DFT results

* rhombohedral B6Ti2Zr [No. 166], cell parameters taken from Ti2GaB6: r²SCAN (remark: without LO-TO splitting) top optical phonon 970 cm⁻¹
* Mg2Y2HgAu3 [I4mm]: HSE12s density of states within about 0.2 eV of the Fermi level 0.391 states/eV per atom
* rhombohedral Au3Sr [No. 166], cell parameters taken from SrZn3: r²SCAN resistivity times mean free path, ρλ (in the basal plane) 18.44 10⁻¹⁶ Ω m², resistivity times mean free path, ρλ (along c) 47.38 10⁻¹⁶ Ω m²
* monoclinic HfPtRuSb2Ti [No. 9], under uniaxial strain of +2.4% in the [010] direction: PBEsol (remark: without LO-TO splitting) top optical phonon 251 cm⁻¹